Crystal & Symmetry & Case & Functional & Remark & Result \\
\hline
orthorhombic InGa$_{2}$Sb$_{2}$As & Imm2, no. 44 & - & DFT (r2SCAN) & doubtful: the gap is so narrow that the bands may be inverted & m$_{h}$* (harmonic average over directions) 0.046 m0 \\
orthorhombic NbRe & Cmmm, no. 65 & - & DFT (r2SCAN) & - & min. optical phonon freq. at Γ (imag. as negative) 152.6 1/cm \\
tetragonal SrAl$_{2}$HfO$_{6}$ & I-42m, no. 121 & - & AM05 & - & m$_{h}$* (harmonic average over directions) 0.983 m0 \\
WMoS4 & - & sheet, -1.5% uniaxial strain in its plane, at right angles to a shortest lattice vector & Stillinger-Weber (force field) & - & strain energy E$_{s}$ 2.200 meV/atom; 2D uniaxial stress σ (positive in tension) -1.674 N/m \\
rhombohedral MgRuO$_{3}$ & R-3, no. 148 & in the MgFeO$_{3}$ lattice & DFT (LDA) & - & DOS within ~0.2 eV of E$_{F}$ 0.715 states/eV per atom; maximum site-projected spin moment 0.000 μ_B \\
NbMoSe2Te2 & - & sheet, +1.5% biaxial strain in its plane & DFT (LDA) & doubtful & work function φ 5.1 eV \\
rhombohedral Au$_{5}$Sn & R32, no. 155 & - & DFT-PBE & - & DOS within ~0.2 eV of E$_{F}$ 0.280 states/eV per atom \\
monoclinic ordered Sn$_{0.75}$Si$_{0.25}$O$_{2}$ & P2/m, no. 10 & - & DFT-PBEsol & - & m$_{h}$* (harmonic average over directions) 1.574 m0 \\